Simulation summary

formula	functional	remark	E_m of the substitutional Nb–Rh vacancy pair [eV]
Nb migration in bulk Rh	RPBE	the same calculation in r2SCAN missed its lab check	1.83